Simulation summary

Q: What does HSE06 give for Ga4CaO7 in #15 (under uniaxial strain of +1.6% in the [100] direction)?
A: The theoretical direct band gap is 4.450 eV.

Q: What does PET-OMat-S (machine-learned potential) give for Ag3Cl5 in #12 (remark: doubtful: it relaxed to a cell whose proportions differ from the given one's by over 8%)?
A: The G_Hill is 6.35 GPa, the polycrystalline Young's modulus (Hill) is 16.34 GPa, the Poisson's ratio from the Hill-averaged bulk and shear moduli is 0.287, the isotropic aggregate VP is 2.348 km/s, the transverse sound velocity vt of the polycrystalline aggregate is 1.284 km/s and the Debye temperature (elastic) is 142.1 K.

Q: What does MACE-MPA-0 (machine-learned potential) give for MgGeSbAs in #40 (C2 site ordering, fraction of unlike pairs = 58%)?
A: The G_Hill is 9.94 GPa, the polycrystalline Young's modulus (Hill) is 27.70 GPa, the highest Γ-point phonon frequency of the simulation cell is 365.1 cm-1, the energy relative to the ordered I212121 structure is 24.25 meV atom⁻¹, the Poisson's ratio from the Hill-averaged bulk and shear moduli is 0.393 and the isotropic aggregate VP is 3.667 km/s.

Task: estimate the PBEsol result for In3CuAg12 in #123.
Answer: average volume per atom 17 Å³/atom

Task: estimate the HSE06@PBE result for Zn2MgSe3 in #119.
Answer: theoretical direct band gap 2.670 eV

Q: What does EAM (force field) give for Pd7W in #139 (external pressure of 1.5 GPa)?
A: The average volume per atom is 15 Å³/atom.

Task: estimate the PBEsol result for Cr2Nb2TaN5 in #44 (external pressure of 10 GPa).
Answer: magnetization M 0.4 Bohr magnetons per atom

Q: What does HSE06 give for IrCs2F6 in #164?
A: The magnetization M is 0.1 Bohr magnetons per atom.